First-principles data

Hf_Zr⁰ in HfZrNb₂N₄ [P6̄m2] (32-atom cell) was studied in r2SCAN, where its mean outward relaxation of the nearest neighbours around the defect equals -0.021 Å and its maximum host-atom displacement Δr_max equals 0.021 Å.